Ga6AlPSb6 (space group Imm2) by HSE06 → theoretical band gap 0.9 eV
Si2Se3 (space group P-31m), same cell size and shape as Si2Te3 by r²SCAN+rVV10 → mean distance to the nearest neighbour 2.406 Å, mean distance from the Se site to its 3 nearest neighbours 2.631 Å
chalcopyrite-type ZnSnP2 by MGGAC → theoretical smallest direct gap 1.976 eV; vs experiment: band gap = 1.45 eV (chalcopyrite, 300 K, direct, undoped)
ScInGaAlS6 (space group R3) by SevenNet-0+D3(BJ) (machine-learned potential) (remark: without LO-TO splitting) → top optical phonon 357 cm-1